Computed values

Formula; Space group; Functional; N(E_F) with SOC [per eV per atom]
Mg2SbSe; R-3m; r2SCAN; 0.26
Cr2Pt9Ge; P4/mmm; r2SCAN; 0.97